Simulation summary

An O atom (bonded to 1 In, 1 Ga and 2 Zn; 2.97 Å from the defect) at an O vacancy holding one H (charge +1; as H on metal; the missing O was bonded to 1 Ga and 2 Zn; nearest metals Ga at 1.7 Å, Zn at 2.2 Å, Zn at 2.3 Å, Ga at 3.2 Å and Ga at 3.4 Å) in amorphous InGaZnO4 was studied in r²SCAN (remark: not checked against measurements; a learned potential made the glass; without the cell's charged background, about 0.2 eV higher per unit of positive charge; with the core hole its sign may differ), where its initial-state contribution to the O 1s binding energy shift from the average over O atoms in the defect-free film equals 0.05 eV and its ΔEB(O 1s, initial state) with respect to the same site in the defect-free cell equals 0.05 eV.